Formula & Space group & Case & Method & Remark & Result & expt. \\
\hline
Pt3NiSe8 & R-3m & Au substituting for Pt, 1 in 12 & SevenNet-l3i5 (machine-learned potential) & doubtful: it includes the strain energy of another functional's geometry & substitution energy 1.34 eV & - \\
tetragonal CoSn₂ intermetallic & I4/mcm, no. 140 & Nb(Sn) defect, 1 out of 16 & r²SCAN+SOC & - & density of states within about 0.4 eV of the Fermi level 0.530 states/eV per atom & - \\
monoclinic yttrium copper oxide Y₂Cu₂O₅ & C2/m, no. 12 & (010) surface plane, film 3.9 angstroms in thickness & DFT-r2SCAN & - & surface energy 1.27 J/m² & - \\
tetragonal Ga₂Sn₂Bi intermetallic & I4/mmm, no. 139 & Gaᵢ⁰ defect, 25-atom supercell, referenced to the pure elements & DFT-r2SCAN & - & formation energy 0.02 eV & - \\
YSi3 & I4/mmm & Gd substituting for Y (site 1 of 2), 1 in 8 & DFT-HSE06 & - & density of states within about 0.4 eV of the Fermi level 0.298 states/eV per atom; spin polarisation near the Fermi level 0.14 %; net spin moment of the cell 6.984 μB; largest spin moment on one atom 7.064 μB & - \\
rhombohedral In₆GaAs₂Sb₅ & R3m, no. 160 & - & DFT-PBEsol & - & shear modulus (Hill average) 21.24 GPa; Young's modulus (Hill average) 55.19 GPa; elastic constant C11 76.14 GPa; elastic constant C12 32.33 GPa; elastic constant C13 27.09 GPa & - \\
zircon ScVO₄ & - & Fe(V) defect, 25% Fe doping & DFT-r2SCAN & - & net spin moment of the cell 3 μB; largest spin moment on one atom 2.169 μB & - \\
Ti3WZn2 & P4/mmm & - & HSEsol & - & density of states within about 0.4 eV of the Fermi level 0.599 states/eV per atom & - \\
Ta2Ru3Pd3 & Pmmm & Pt substituting for Pd (next to 2 Pd, 6 Ru and 4 Ta), 1 in 12 & DFT-r2SCAN & - & substitution energy -0.77 eV & - \\
3R-MoS2 & R3m & Ge substituting for Mo, 1 in 16 & sX-LDA & doubtful & theoretical widest gap near the Fermi level 0.479 eV; net spin moment of the cell 2 μB & - \\
monoclinic rubidium gallium phosphide RbGaP & C2/m, no. 12 & (010) surface plane, film 7.9 angstroms in thickness & DFT-PBEsol & - & ionization energy 2.53 eV & - \\
Fe3Ni & Fm-3m & - & DFT-PBEsol & - & magnetic moment 2.10 μB per atom & - \\
melilite-type Ba₂CoSi₂O₇ & - & - & DD-PBE0 & - & theoretical widest gap near the Fermi level 5.682 eV; theoretical gap between filled and empty levels 5.682 eV; largest spin moment on one atom 2.643 μB & - \\
trigonal TaNbW₄ intermetallic & P3̄m1, no. 164 & (112̄0) surface plane, film 4.5 angstroms in thickness & DFT-PBEsol & - & work function 4.62 eV & - \\
Ta4Nb4Pb & Imm2 & - & OFR2 & doubtful: it includes the strain energy of another functional's geometry & formation energy 0.07 eV per atom & - \\
rhombohedral manganese palladium sulfide MnPdS₂ & R3̄m, no. 166 & (112̄0) surface plane, film 9.3 angstroms in thickness & N12 & - & density of states within about 0.2 eV of the Fermi level 0.719 states/eV per atom; spin polarisation near the Fermi level -7.78 %; largest spin moment on one atom 3.324 μB & - \\
Ti3Cu2In3 & P-62m & - & DFT-HSE06 & - & theoretical band gap 0.00 eV & - \\
tetragonal AuAgIn₄ intermetallic & P4/mmm, no. 123 & (101) surface plane, film 11.3 angstroms in thickness & PET-MAD-S 1.6 (machine-learned potential) & - & surface energy 0.62 J/m² & - \\
Ga3BN2As2 & Cm & - & r²SCAN+D3(BJ) & - & density of states within about 0.4 eV of the Fermi level 0.049 states/eV per atom & - \\
tetragonal lanthanum platinum germanide LaPtGe₃ & I4mm, no. 107 & (100) surface plane, film 4.5 angstroms in thickness & DFT-HSE06 & - & density of states within about 0.2 eV of the Fermi level 0.356 states/eV per atom & - \\
monoclinic sodium lithium hafnium oxide Na₂Li₂HfO₄ & C2/m, no. 12 & (001) surface plane, film 6.1 angstroms in thickness & DFT-PBEsol & - & surface energy 0.47 J/m² & - \\
tetragonal Y₂Pd₂In intermetallic & P4/mbm, no. 127 & Ni(Pd) defect, 1 out of 12 & DFT-HSE06 & - & substitution energy 1.25 eV & - \\
tetragonal VCo₄Al₅ intermetallic & P4/mmm, no. 123 & Al(Co)⁰ defect (site 1 of 2), 40-atom supercell & DFT-HSE06 & - & density of states within about 0.4 eV of the Fermi level 0.275 states/eV per atom & - \\
trigonal YPdZn intermetallic & P31m, no. 157 & Au(Zn) defect, 1 out of 9 & DFT-HSE06 & - & density of states within about 0.4 eV of the Fermi level 0.547 states/eV per atom & - \\
monoclinic Pt₃Cu₁₇AuZn₃ intermetallic & C2, no. 5 & - & DFT-HSE06 & - & density of states within about 0.4 eV of the Fermi level 0.256 states/eV per atom & - \\
stannite-type Cu₂HgSiTe₄ & - & Ru(Si) defect, 1 out of 5 & DFT-HSE06 & - & substitution energy 1.11 eV & - \\
hexagonal yttrium palladium silicide YPd₂Si & P6₃/mmc, no. 194 & V(Si)⁰ defect, 32-atom supercell, referenced to the pure elements & DFT-HSE06 & doubtful: it includes the strain energy of another functional's geometry & formation energy 2.49 eV & - \\
tetragonal YTiIr₂Al intermetallic & I4̄m2, no. 119 & V(Ir)⁰ defect, 25-atom supercell & DFT-r2SCAN & - & mean outward shift of the defect site's first shell of neighbours 0.044 Å; largest shift of a host atom 0.071 Å & - \\
A15 Mo₃Ge & - & Na(Mo) defect, 1 out of 24 & DFT-PBEsol & - & density of states within about 0.4 eV of the Fermi level 0.510 states/eV per atom & - \\
rhombohedral NaLuPo₂ & R3̄m, no. 166 & - & DFT-PBEsol & - & lowest optical phonon at the zone centre (negative if imaginary) 68.99 cm⁻¹; mean electronic relative permittivity 9.566; long-wavelength refractive index (mean over directions) 3.093 & - \\
orthorhombic KIO₃ & Pmn2₁, no. 31 & - & DFT-HSE06 & - & theoretical band gap 3.49 eV & KIO3 (P1): optical gap = 4.02 eV (single crystal, 298 K, optical absorption edge) \\
Pb5SnS2Te4 & Pm & neutral S-on-Te antisite (site 1 of 4), 24-atom cell & DFT-HSE06 & - & theoretical widest gap near the Fermi level 0.840 eV; theoretical gap between filled and empty levels 0.840 eV & - \\